Calculated properties

Q: What does r2SCAN+rVV10 give for a C atom (bonded to H and 2 C; C-C 1.39 Å) of gaseous benzaldehyde (free molecule)?
A: The internuclear distance of the carbon-hydrogen bond is 1.08 Å.

Task: estimate the r2SCAN+rVV10 result for rutile TiO2 (epitaxial (101) film fully strained on RhO2, P21/c phase) (remark: not checked against measurements).
Answer: fractional contribution of oxygen to the valence band edge 0.97 and relative contribution of Ti orbitals to the CB edge 0.96